Formula & Symmetry & Theory & Remark & E_f [eV atom⁻¹] \\
\hline
NbTe & P-6m2 & hybrid DFT (HSE06) & - & -0.3 \\
CsIrS₂ & R3m, No. 160 & r2SCAN+D3(BJ)-ATM & doubtful: it includes the strain energy of another functional's geometry & -0.9 \\
HfZrSi2 & Amm2 & PET-OMAD-S (machine-learned potential) & - & -1.0 \\
In₄GaNAs₄ & I4̄, No. 82 & LAK & doubtful: it includes the strain energy of another functional's geometry & -0.3 \\
K₂AgF₃ & Immm, No. 71 & DFT (r2SCAN) & - & -2.3 \\
Ag₅F₄Br & I4/m, No. 87 & r2SCAN+D3(BJ) & - & -1.0 \\
Be₂Hg₂STe₃ & Pmm2, No. 25 & PET-MAD-S 1.6 (machine-learned potential) & - & -0.3 \\
Nb2Ni & Fmmm & RPA@r2SCAN & - & -0.1 \\
BeAg₂SiS₄ & I4̄, No. 82 & PET-OMat-S (machine-learned potential) & - & -0.6 \\
GaAl₃BAs₅ & R3m, No. 160 & SevenNet-l3i5 (machine-learned potential) & - & -0.3 \\
TiAl2Si2 & P-3m1 & hybrid DFT (HSE06) & doubtful: it includes the strain energy of another functional's geometry & -0.1 \\
BaSrAg₂Ge₆ & Amm2, No. 38 & hybrid DFT (HSE06) & - & -0.3 \\